rev-vdW-DF2 gives TiF4 on N/Ti-terminated TiN(100) a d_min(Ti–N), adsorbate Ti to surface N of 1.88 angstrom, a shortest Ti-Ti bond length at the adsorbate/surface interface of 2.93 angstrom, a d_min(F–Ti), adsorbate F to surface Ti of 2.13 angstrom and an adsorbate Ti–F bond length of 1.94 angstrom.